Task: estimate the r²SCAN+rVV10 result for rutile TiO2 with 1 In for Ti and 1 interstitial Li in 16 formula units (lowest arrangement found, stress-free, space group P1) (remark: not checked against measurements; the rutile cell can't hold a distortion that may lower it).
Answer: calculated band-gap energy 2.4 eV

Q: What does r²SCAN with HSE06 band edges give for bromine incorporated on the oxygen sublattice (Br(O)) in ordered Hf0.5Zr0.5O2 (space group P-1) (at the 2i position of the ordered alloy, a site surrounded by 1 Hf, 2 Zr and 1 O atoms at 2.20 Å on average) (remark: such peaks were too low in GaN; this method missed its lab check on levels)?
A: The vertical emission energy for radiative electron capture by the +3 state is 1.70 eV.

Task: estimate the result of a mean-field microkinetic model on r²SCAN+rVV10//rev-vdW-DF2 (worse than guessing on published processes) for thermal ALD of CoAl on Al/Co-terminated CoAl(110) from Co(EtCp)2, then Al(N(CH3)2)3, then H2 (doses: 10 Pa for 2 s then 100 Pa for 10 s then 100 Pa for 10 s, with 5 s purges) (remark: this model missed its lab check; the model has no sink for the precursor's carbon, so any that stays limits growth; the slab's lower magnetic state isn't used; no growth of CoAl, with solid AlN favoured; that may be false, as this functional puts deposition too far uphill).
Answer: net growth per cycle (GPC) of Co at 100 °C 0.00 atoms/nm² and net growth per cycle (GPC) of Al at 200 °C 0.12 atoms/nm²

Q: What does r²SCAN+rVV10 on rev-vdW-DF2 geometries give for an ordered monolayer of the alcohol C8H18O (R-OH → RO* + ½ H2, R = octyl) on clean Ni(111) (surface density 3.85 molecules per nm², 1 in each cell) (remark: not checked against measurements)?
A: The energy change per molecule on reaction of the gas with the uncoated surface (negative if energy is released) is -1.55 eV and the work function of the bare surface is 5.03 eV.

Task: estimate the PBEsol with a finer k-mesh on r²SCAN+rVV10 geometries result for the W/o-Hf0.5Zr0.5O2/W stack in short circuit ((001)-oriented Pca2_1 film, (110)-oriented metal) (8 cation planes thick, ordered alloy, bcc W strained to fit the film, abrupt single-domain model, polarization counted from cubic fluorite, with Mo in place of all the outermost cations and 1 O added for each outermost cation at its top interface, polarized toward the top interface) (remark: the same calculation in HSE06 missed its lab check).
Answer: n-type Schottky barrier with polarisation pointing away from the interface 1.33 eV, electron barrier height for polarization directed toward the interface 1.89 eV, p-type SBH (polarization away from the interface) 2.73 eV and p-type Schottky barrier with polarisation pointing towards the interface 2.17 eV

Q: What does harmonic transition-state theory on optB88-vdW//rev-vdW-DF2 give for SiI2N(CH3)2* → SiIN(CH3)2* + I* on the Mo/Si-terminated (110) surface of tetragonal MoSi2 (remark: the same calculation in rev-vdW-DF2 missed its lab check on barriers; an adsorbate has partly split; no saddle was found on the path)?
A: The decadic logarithm of the forward rate coefficient in s⁻¹ at 200 °C is 12.8, the decadic logarithm of the forward rate coefficient in s⁻¹ at 300 °C is 12.9, the decadic logarithm of the forward rate coefficient in s⁻¹ at 400 °C is 12.7 and the log10 kb (s⁻¹ per site, unit coverages) at 300 °C is 13.1.

Task: estimate the HSE06 on r²SCAN+rVV10 geometries result for an SnS-type monolayer of SiGeSeTe (Si and Se above, Ge and Te below) (relaxed from a polar start) (remark: not checked against measurements; another form is lower than the polar one).
Answer: VBM vs. top-side vacuum level at fractional position 0.76 along Γ–X, counted from Γ -4.947 eV and conduction band minimum relative to the vacuum above (at 0.06 of the way from Y to S) -3.638 eV

Q: What does HSE06+D3(BJ) give for an S vacancy with added F near the interface of amorphous HfO2 on monolayer MoS2 (1.5 Å into the monolayer MoS2 from interface 1) (remark: one site in one model; this method missed its lab check)?
A: The 95Mo isotropic hyperfine interaction at the main spin-bearing atom, charge state -2 is 74.7 MHz.

Task: estimate the r²SCAN ΔSCF result for Re on Mo's site next to Se on S's site in 2H-MoS2 (space group P63/mmc) (2H polytype, at the measured lattice, charge +1, atom: Se with 1 Re at 2.50 Å, 2 Mo at 2.52 Å and 7 S at 3.16 to 3.22 Å, part of the defect) (remark: such values missed their lab check, which had only other elements).
Answer: Se 3d core-level binding energy shift relative to substitutional Se on the S site in charge state 0 0.67 eV, initial-state contribution to the Se 3d core-level shift relative to substitutional Se on the S site in charge state 0 0.67 eV and final-state relaxation contribution to the Se 3d BE shift (reference: Se on the S sublattice at charge 0) 0.00 eV

Q: What does r²SCAN+rVV10 give for zb-ZnO:In with In on 12.5% of cation sites and compensating cation vacancies on 6.25% (fully relaxed Zn39In6O48 supercell, one special quasi-random structure)?
A: The Q_Bader(Zn), mean is 1.28 e, the Q_Bader(In), mean is 1.87 e and the Q_Bader(O), mean is -1.27 e.

Q: What does LAK on r²SCAN geometries give for a Zn atom (bonded to 3 O; to 4 O without the defect; 3.06 Å from the defect) at an O vacancy holding two H (charge 0; as two H on metals; the missing O was bonded to 2 Ga and 1 Zn; nearest metals Ga at 1.8 Å, Zn at 2.0 Å, Ga at 2.8 Å, Zn at 3.2 Å and Zn at 3.3 Å) in amorphous Ga-Zn oxide (Ga:Zn = 1:5) (remark: such values missed their lab check; a learned potential made the glass; includes a lasting rearrangement of the glass)?
A: The ⁶⁷Zn C_Q is 50.8 MHz.

Task: estimate the r2SCAN result for an O atom (bonded to 3 Ga at 1.82 to 1.98 Å) in In-Ga-Zn oxide (amorphous, 1:2:1 metal atomic ratio) (quenched, defect-free, sample ID 8) (remark: such values missed their lab check; a learned potential made the glass).
Answer: ¹⁷O quadrupolar coupling constant C_Q -2.75 MHz and asymmetry ηQ of the quadrupole coupling tensor 0.87

Task: estimate the r2SCAN result for an In dangling bond (backed by two As and one O) near the interface of Al2O3 on In-terminated InAs(001) (0.7 Å into the InAs from interface 2, the lower cation-terminated (001) face of InAs against Al2O3, total charge +1, reaction: In-H + H in a bond of the channel → bare In + H2) (remark: one path at one site in one model; only H's modes are counted; not checked against measurements).
Answer: ΔZPE of the forward barrier for H -0.068 eV, change in forward barrier height due to zero-point energy, deuterated -0.048 eV, zero-point shift of the backward barrier, protium -0.135 eV, zero-point shift of the backward barrier, ²H -0.096 eV, zero-point energy correction to the reaction energy, with hydrogen 0.067 eV and change in reaction energy due to zero-point energy, deuterated 0.048 eV

Q: What does r²SCAN+rVV10 give for a freestanding HfO2 membrane with (111) faces and 6 cation layers, derived from the monoclinic P21/c polymorph (Hf-site Gd doping at mid-thickness, 2 Gd and 1 vacant O site per 49 Å² of film, uncapped) (remark: not checked against measurements)?
A: The average ECN of Gd is 6.25, the mean Gd bond distance is 2.284 Å, the mean Bader charge qB of gadolinium is 2.11 e, the shortest interatomic distance d(Gd–Gd) is 3.59 Å, the shortest Gd–V_O distance is 1.91 Å and the mean change of the bond vectors well away from the dopants is 0.06 Å.

Task: estimate the r2SCAN result for Sn at the (10-13)[1-210] symmetric tilt grain boundary in hcp Ru (substituting on the most open Ru site, one solute atom per 0.67 nm²) (remark: this method missed its lab check).
Answer: dopant or impurity segregation energy, bulk Ru substitutional site as zero (negative if trapped) -0.82 eV

Task: estimate the PBEsol result for polar orthorhombic (Pca21) Hf0.5Zr0.5O2 with N on 3.12% of the anion sites and compensating vacancies on 1.56% of the O sites ((111) growth plane, +2% biaxial strain, disorder represented by a single quasi-random Hf16Zr16O61N2 supercell) (remark: not checked against measurements).
Answer: cell parameter a 5.293 Å, lattice parameter b 5.078 Å and lattice constant c 5.101 Å

Q: What does transition-state theory with Eckart tunneling on ωB97M-V//ωB97X-D3(BJ) give for the gas-phase protolysis Ni(dmap)2 + N2H4 → Ni(NH2NH)(dmap) + Hdmap (Hdmap: 1-dimethylamino-2-propanol, dmap: 1-dimethylamino-2-propoxide) (remark: this method missed its lab check on rates; spin-contaminated; part of the path wasn't followed, so the barrier may be higher)?
A: The log10 of the high-pressure-limit rate constant (cm³ molecule⁻¹ s⁻¹) at 100 °C is -23.4, the log10 of the high-pressure-limit rate constant (cm³ molecule⁻¹ s⁻¹) at 200 °C is -21.4, the log10 of the high-pressure-limit rate constant (cm³ molecule⁻¹ s⁻¹) at 300 °C is -20.2 and the log10 of the high-pressure-limit rate constant (cm³ molecule⁻¹ s⁻¹) at 400 °C is -19.2.

Task: estimate the HSE06 result for the F-decorated V_N near the interface between Si3N4 and the polar GaN surfaces (Si3N4/GaN interface #1 (Ga-polar, (0001)), 3.4 Å on the amorphous Si3N4 side) (remark: one site in one model; this method missed its lab check).
Answer: Et − Ev (+2/0), GaN 2.06 eV

Task: estimate the harmonic transition-state theory on optB88-vdW//rev-vdW-DF2 result for the dissociation of adsorbed (CH3)2NNH2 to adsorbed N(CH3)2 and NH2 on the Mo(110) surface with PF3 preadsorbed at a coverage of 3.6 nm⁻² (1.12 nm² of surface per periodic cell) (remark: the same calculation in rev-vdW-DF2 missed its lab check on clean surfaces' barriers; may be too fast, as any rise to the separated fragments isn't counted).
Answer: decadic logarithm of the forward rate coefficient in s⁻¹ at 200 °C 10.0, decadic logarithm of the forward rate coefficient in s⁻¹ at 300 °C 10.6 and decadic logarithm of the forward rate coefficient in s⁻¹ at 400 °C 11.1

Task: estimate the HISS result for a vacancy on the Si site near the SiO2-on-4H-SiC(1-100) interface (3.8 Å into the 4H-SiC from interface 2, at a site bonded to 4 C, Fermi level at the VBM of 4H-SiC, against Si) (remark: one site in one model; the defect moves or rebonds away from this site; not checked against measurements).
Answer: E_form(q = +2) 4.06 eV, E_form(q = +1) 5.44 eV and E_form(q = 0) 7.63 eV

Q: What does r2SCAN give for an O atom (bonded to 3 Ga; to 2 Ga and 1 Zn without the defect; 3.57 Å from the defect) at an O vacancy holding one H (charge +1; as H on metal; the missing O was bonded to 2 Ga and 1 Zn; nearest metals Ga at 1.7 Å, Zn at 3.0 Å, Ga at 3.0 Å, Ga at 3.2 Å and Ga at 3.5 Å) in amorphous Ga-Zn oxide (Ga:Zn = 2:1) (remark: such values missed their lab check; a learned potential made the glass; includes a lasting rearrangement of the glass)?
A: The ¹⁷O quadrupolar coupling constant C_Q is 5.26 MHz and the asymmetry ηQ of the quadrupole coupling tensor is 0.48.

Task: estimate the r2SCAN result for a V_O defect in the vicinity of the interface between Al2O3 and the In-terminated (001) surface of InP (5.8 Å into the amorphous Al2O3 from interface 1, the upper cation-terminated (001) face of InP against Al2O3, at a site bonded to 3 Al, Fermi level at the VBM of InP, against O2 molecules) (remark: one site in one model; a nearby site is lower; a lower state of another sort isn't counted; not converged with the cell's size; a lower structure may be missing; not checked against measurements).
Answer: E_form(q = +2) 3.10 eV

Q: What does CCSD(T)//ωB97X-D3(BJ) give for the splitting of a free TaF4(NCO) molecule into neutral TaF3(NCO) and F fragments (remark: not checked against measurements)?
A: The bond dissociation energy (BDE) at 0 K is 5.96 eV.

Q: What does RPBE//r²SCAN+rVV10 give for the reaction Hf* + 4 F* + 3 Hhfac(g) → Hf vacancy + HfF(hfac)3(g) + 3 HF(g) at a top Hf atom (originally bonded to 6 F) on HfF4(-111) (1.78 nm² cell) (remark: r2SCAN+rVV10 missed its lab check on which materials etch)?
A: The energy change of the overall reaction per etched atom is 1.98 eV.

Task: estimate the r²SCAN on r²SCAN+rVV10 geometries result for an F atom (in F5W; bonded to W) of the adsorbed product of the step O-H* + WF6 → O-WF5* + HF on Ge(100)-(2×1):H,OH with one of each on every dimer and all OH along the same edge of the row (coverage = 0.78/nm2) (remark: the product may have lower forms; less sure, as electrons probably drifted into a level that the hole pulls down).
Answer: atoms-in-molecules (AIM) charge on F with the core vacancy present and its charge counted 0.04 e and Bader electron gain ΔN of the adsorbate in response to core ionization (overestimates the transferred charge) 0.46

Task: estimate the rev-vdW-DF2 result for the band of the antisymmetric C-H stretch of CH3 bonded to N (mixed with the C-H stretch of CH3 bonded to Si and W; 2 modes per cell) at the reacting site after the step SiMe3(NMe2) → SiMe3* + NMe2* on clean W(110) (cell covering 1.1 square nanometres) (remark: the product may have lower forms).
Answer: avg. bond length (stretching bonds) 1.108 Å

Q: What does PBE0-D3(BJ)//ωB97X-D3(BJ) give for the gas-phase reaction Mo(CH2CHCH2)4 + SiH3N(CH3)2 → Mo(CH2CHCH2)3(N(CH3)2) + SiH3CH2CHCH2 (remark: not checked against measurements)?
A: The ΔrH(298 K) is 76.9 kJ/mol.

Task: estimate the harmonic transition-state theory on optB88-vdW//rev-vdW-DF2 result for the reaction Al(CH3)2Cl* → Al(CH3)Cl* + CH3* on Al/Ir-terminated IrAl(110) precovered with 15.6 Ir per nm² (1.02 nm² cell) (remark: the same calculation in rev-vdW-DF2 missed its lab check on clean surfaces' barriers; a bond is so stretched that an adsorbate may be little more than its pieces; an adsorbed state may be short-lived; it may split as it lands; may be too fast, as any rise to the separated fragments isn't counted; further bonds break past the saddle).
Answer: decadic logarithm of the forward rate coefficient in s⁻¹ at 200 °C 12.2, decadic logarithm of the forward rate coefficient in s⁻¹ at 300 °C 12.4 and decadic logarithm of the forward rate coefficient in s⁻¹ at 400 °C 12.6

Q: What does rev-vdW-DF2 give for the reaction Ti(CH3)Cl3* + Si* → Ti(CH3)Cl2* + SiCl* on Si-terminated C54-TiSi2(111) precovered with 8.8 Si per nm² (1.36 nm² cell) (remark: the barrier may be too low, as DFT didn't follow the whole path; DFT didn't follow the whole path)?
A: The Ti-Cl separation at the saddle point for the dissociating bond is 2.35 Å, the chlorine-silicon distance in the activated complex (bond being formed) is 2.59 Å, the imaginary frequency of the transition state (magnitude, rigid slab) is 54 cm⁻¹, the net adsorbate charge at the transition state from Bader analysis is 0.00 e and the zero-point energy correction to the forward activation energy is -0.01 eV.

Task: estimate the r2SCAN result for antipolar orthorhombic (Pbca) HfO2 with Lu on 6.25% of the cation sites and compensating vacancies on 1.56% of the O sites (clamped to the polar phase's (001) plane at 0% biaxial strain, in its own lowest orientation, one quasi-random Hf30Lu2O63 cell) (remark: not checked against measurements).
Answer: smallest pseudocubic lattice constant 5.041 Å, intermediate pseudocubic lattice parameter 5.073 Å and longest pseudocubic lattice parameter 5.255 Å

Q: What does HSE06 ΔSCF give for an O atom (bonded to 2 Al at 1.72 to 1.73 Å and 1 In at 2.24 Å; 2.9 Å from the defect's centre; 0.6 Å into the amorphous In3GaZn2O8 from the interface) at an O vacancy (charge 0; 1.2 Å into the amorphous Al2O3 from the interface) in a stack of amorphous Al2O3 on amorphous In3GaZn2O8 (remark: atoms' shifts narrowly missed their lab check; one small model of the interface)?
A: The EB(O 1s, with defect) − EB(O 1s, same atom without defect) is -0.20 eV.

Task: estimate the PBEsol result for the band of the Si-C stretch of CH2 bonded to C and Si (mixed with the skeletal bend at Si bonded to C, two Cl and O; one mode per cell) at the reacting site before the step O-H* + O-Si(nPr)Cl2* → (O)2Si(nPr)Cl* + HCl (earlier: Si(nPr)Cl3 binds at O-H and loses Cl as HCl) on amorphous SiO2 with 4.1 OH per nm² (1.5 nm² cell) (remark: not checked against measurements; one small patch, and a learned potential made the glass; rough, from few k-points).
Answer: infrared intensity per cell, sum of the two in-plane polarizations 51 km/mol